Simulation summary

formula & symmetry & case & theory & remark & result & experimental value \\
\hline
tetragonal TiTaB2 (titanium tantalum boride) & No. 109 & - & DFT-r2SCAN & - & bulk modulus 260 GPa & - \\
monoclinic Mg2MnNb2O8 (magnesium manganese niobium oxide) & No. 15 & (100) slab & r²SCAN+U & - & surface energy 1.07 J/m² & - \\
tetragonal GaSe2 (gallium selenide) & No. 80 & - & DFT-r2SCAN & - & density 4.59 g/cm³; energy above competing phases 86 meV/atom; cohesive energy 3.13 eV/atom & - \\
tetragonal Ba2NbO4 (barium niobium oxide) & No. 139 & - & DFT-r2SCAN & - & formation energy -3.02 eV per atom & - \\
orthorhombic Rh3(AsO4)(PO4)2 & No. 63 & - & DFT-r2SCAN & - & shear modulus 75 GPa; Young's modulus 189 GPa & - \\
monoclinic CaGa2O4 & - & - & DFT-r2SCAN & - & free path beyond which half of the heat is carried at 300 K by the Boltzmann equation in r2SCAN 29.9 nm; share of the heat-carrying phonons' scattering that is by four-phonon collisions at 300 K by the Boltzmann equation in r2SCAN 14.9 % & - \\
tetragonal ScTaO4 (scandium tantalum oxide) & No. 119 & - & DFT-r2SCAN & - & density 6.10 g/cm³; energy above competing phases 31 meV/atom; cohesive energy 7.34 eV/atom & - \\
trigonal B22P3Se4 & No. 164 & - & r²SCAN with the gap of HSE06, with independent particles & - & highest principal long-wave refractive index 2.63; energy of the single oscillator that stands for its dispersion 7.4 eV & - \\
trigonal Ta2V4O9 (tantalum vanadium oxide) & No. 165 & - & r²SCANh & - & calculated least direct gap 2.18 eV; calculated band gap with spin-orbit coupling 2.09 eV; density 7.11 g/cm³; energy above competing phases -13 meV/atom & - \\
tetragonal Cd4BeS5 (cadmium beryllium sulfide) & No. 82 & - & DFT-r2SCAN & - & density 4.54 g/cm³; energy above competing phases 25 meV/atom; cohesive energy 3.15 eV/atom & - \\
trigonal Y3Ge2C12 & No. 164 & spin-orbit: if heavy & phonons alone in r²SCAN, at 300 K & - & phonon-limited resistivity at 300 K in r2SCAN, with any correction for spin-orbit coupling 19.07 μΩ cm; mean free path of electrons at 300 K in r2SCAN, with any correction for spin-orbit coupling 20.2 nm & - \\
orthorhombic Be2B2O5 & No. 46 & temperature: 300 & Boltzmann equation in PET-MAD, on a structure that the potential relaxed and DFT didn't & - & mean lattice thermal conductivity at 300 K by the Boltzmann equation in a learned potential 23.06 W/(m K); lattice thermal conductivity in its best direction at 300 K by the Boltzmann equation in a learned potential 33.87 W/(m K); lattice thermal conductivity in its worst direction at 300 K by the Boltzmann equation in a learned potential 11.81 W/(m K); ratio of the best direction's lattice thermal conductivity to the worst's at 300 K by the Boltzmann equation in a learned potential 2.87; mean lattice thermal conductivity with one isotope of each element at 300 K by the Boltzmann equation in a learned potential 23.41 W/(m K); mean width of the phonons, as a share of their frequency, at 300 K by the Boltzmann equation in a learned potential 0.98 % & - \\
Cs2Hf2Ge3Ta2O16 & Cmm2 & - & r²SCANh & - & magnetic moment 0.00 μB per atom & - \\
rhombohedral AcScO3 (actinium scandium oxide) & No. 167 & (02-21) slab & DFT-r2SCAN & - & surface energy 1.44 J/m² & - \\
triclinic Ni3MnO7 (nickel manganese oxide) & No. 2 & - & DFT-r2SCAN & - & bulk modulus 206 GPa & - \\
monoclinic Zn2Be11S12 (zinc beryllium sulfide) & No. 15 & - & DFT-HSE06 & - & calculated band gap 1.05 eV & - \\
rhombohedral GaCrSe2 (gallium chromium selenide) & No. 166 & - & DFT-r2SCAN & - & volume 20.6 Å³ per atom & - \\
monoclinic Ga4Hf5O16 (gallium hafnium oxide) & No. 12 & - & DFT-r2SCAN & - & volume 12.2 Å³ per atom & - \\
Cs5RbIn2Bi2As2 & C2/m & - & r²SCAN+rVV10 & - & shear modulus 6 GPa; Young's modulus 17 GPa & - \\
rhombohedral ordered KTa0.5Nb0.5O3 & No. 160 & - & at 0 K, r²SCAN & - & largest clamped Pockels coefficient r 58.20 pm/V; clamped n³r in the best direction 628.0 pm/V; largest clamped n³r over the permittivity along the field 11.53 pm/V & - \\
cubic intermetallic TaNiGa & No. 216 & - & r²SCAN, quasi-harmonic to first order & - & mean linear thermal expansion at 300 K by r2SCAN 6.8 10⁻⁶/K; mean linear thermal expansion from 300 to 1000 K by r2SCAN 7.2 10⁻⁶/K; mean Grüneisen parameter at 300 K by r2SCAN 1.49; thermal pressure coefficient at 300 K by r2SCAN 3.69 MPa/K & - \\
Ta2WFe & Fm-3m & - & DFT-r2SCAN & the magnetic order is undecided & magnetic moment 0.00 μB per atom & - \\
rock-salt LaAs & - & - & r²SCAN+rVV10 & - & bulk modulus 72 GPa & bulk modulus = 92 GPa \\
orthorhombic Cu2NiTiO4 (copper nickel titanium oxide) & No. 57 & - & r²SCAN+U & - & volume 11.2 Å³ per atom & - \\
hexagonal BaBe3O4 (barium beryllium oxide) & No. 182 & - & DFT-r2SCAN & - & calculated least direct gap 4.84 eV & - \\
hexagonal intermetallic ThNiSn & No. 186 & - & Slack's formula on r²SCAN's elastic constants & - & lattice thermal conductivity at 300 K by Slack's formula 4.1 W/(m K) & - \\
K2CuO2 & Immm & temperature: 300 & Boltzmann equation in PET-MAD, on a structure that the potential relaxed and DFT didn't & - & mean lattice thermal conductivity at 300 K by the Boltzmann equation in a learned potential 3.53 W/(m K); lattice thermal conductivity in its best direction at 300 K by the Boltzmann equation in a learned potential 6.42 W/(m K); lattice thermal conductivity in its worst direction at 300 K by the Boltzmann equation in a learned potential 1.49 W/(m K); ratio of the best direction's lattice thermal conductivity to the worst's at 300 K by the Boltzmann equation in a learned potential 4.32; mean lattice thermal conductivity with one isotope of each element at 300 K by the Boltzmann equation in a learned potential 3.54 W/(m K); mean width of the phonons, as a share of their frequency, at 300 K by the Boltzmann equation in a learned potential 5.56 % & - \\
tetragonal ordered AuHg0.75Zn0.25 & No. 123 & - & DFT-r2SCAN & - & root-mean-square Fermi velocity 12.46 10⁵ m/s; plasma frequency along a 7.53 eV; plasma frequency along b 7.53 eV; plasma frequency along c 7.88 eV & - \\
orthorhombic PbBrF & No. 62 & - & revTPSS & - & formation energy -1.64 eV per atom & - \\
YZrTaN4 & Pnma & (001) surface & DFT-PBEsol & - & surface energy 1.66 J/m² & - \\
monoclinic Sc5HfTi2N8 (scandium hafnium titanium nitride) & No. 12 & double counting: following, kelvin: 600, wavelength: 555 & r²SCAN+DMFT at 600 K with no U on the anions, paramagnetic & - & energy of the lowest plasmon by DMFT, for the best-conducting or the mean polarisation 1.96 eV & - \\
BiSb3 & P21/m & - & DFT-r2SCAN & - & magnetic moment 0.00 μB per atom & - \\